Calculations on O atoms dispersed at random in the lattice interstices of cubic Cu (copper) (Fm-3m, cubic) (defect-to-lattice-site ratio 12.0:100) with r²SCAN on PBEsol geometries yield a rough share of the projected density of states at the Fermi level (on Cu) of 91 % and a rough share of the projected density of states at the Fermi level (on O) of 9 %.